- ordered W₀.₅Mo₀.₅O₂ in No. 187: vdW-DF2 reciprocal of the direction-averaged inverse hole effective mass 0.553 mₑ
- ordered Mg₀.₅Cd₀.₅Sn₀.₅Ge₀.₅O₃ in No. 146, (0001) biaxial strain, ε = -1.5%: vdW-DF-cx reciprocal of the direction-averaged inverse hole effective mass 1.830 mₑ, strain energy per atom 5.399 meV atom⁻¹, direction-averaged in-plane stress σip (positive for tension) -5.181 GPa
- Si₂GeO₆ in No. 21, +1.6% biaxial strain in (001), no Poisson relaxation: PBEsol (remark: doubtful) reciprocal of the direction-averaged inverse hole effective mass 2.857 mₑ
- B₁₂GeC₂ in No. 8, +2.4% uniaxial deformation along [001]: PBEsol (remark: doubtful) reciprocal of the direction-averaged inverse hole effective mass 0.660 mₑ
- Pb₂ZnCl₆ in No. 139: LDA reciprocal of the direction-averaged inverse hole effective mass 0.613 mₑ
- cesium monoxide in No. 166, +1.5% [0001]/[11̄00] shear strain: PBE (remark: doubtful) reciprocal of the direction-averaged inverse hole effective mass 3.644 mₑ
- ordered W₀.₅Mo₀.₅S₁.₇₅Se₀.₂₅, 2D sheet, +2% in-plane biaxial strain: GFN1-xTB (tight binding) reciprocal of the direction-averaged inverse hole effective mass 1.041 mₑ, strain energy per atom 8.867 meV atom⁻¹, average in-plane stress σ2D (+ tensile, − compressive) 2.241 N/m
- Cs2PbSnI6 in Pmc21, +0.75% biaxial strain in the (001) plane: LDA (remark: doubtful: the k-points may have missed a band edge, or a crossing of bands) reciprocal of the direction-averaged inverse hole effective mass 0.771 mₑ
- ordered AlAs₀.₂₅Sb₀.₇₅ in No. 121, +2.4% biaxial strain in (001), no Poisson relaxation: PBEsol reciprocal of the direction-averaged inverse hole effective mass 0.152 mₑ, strain energy per atom 12.01 meV atom⁻¹, direction-averaged in-plane stress σip (positive for tension) 2.802 GPa
- CdPO₃ in No. 146, -1.2% uniaxial deformation along [0001]: LDA (remark: doubtful) reciprocal of the direction-averaged inverse hole effective mass 5.001 mₑ
- ordered ZnS₀.₇₅Se₀.₂₅ in No. 160: MS2 reciprocal of the direction-averaged inverse hole effective mass 0.398 mₑ
- In3GaAlN5 in R3m: LDA reciprocal of the direction-averaged inverse hole effective mass 0.211 mₑ
- ordered W₀.₅Mo₀.₅S₂, 2D sheet: optB88-vdW (remark: doubtful) reciprocal of the direction-averaged inverse hole effective mass 0.508 mₑ
- ordered Na₀.₅Li₀.₅BiO₃ in No. 146: LDA (remark: doubtful) reciprocal of the direction-averaged inverse hole effective mass 5.438 mₑ
- Mo4S3Te5 in Cm, -3.6% uniaxial strain along [010]: LDA reciprocal of the direction-averaged inverse hole effective mass 1.000 mₑ
- ordered Mg₀.₄Cd₀.₂Zn₀.₄O in No. 160, +1.5% uniaxial deformation along [0001]: PBEsol reciprocal of the direction-averaged inverse hole effective mass 0.680 mₑ, strain energy per atom 1.486 meV atom⁻¹, axial stress under uniaxial loading (tensile positive) 2.670 GPa